{"compound": "HfPtSn", "space_group": "F-43m", "method": "r2SCAN", "formation energy from the elements [eV/atom]": -1.10}
{"compound": "hexagonal InN", "method": "r²SCAN+D3", "formation energy from the elements [eV/atom]": -0.14, "experiment": "formation enthalpy -4.6 kcal/mol, or -0.0997 eV/atom (wurtzite, 298 K)"}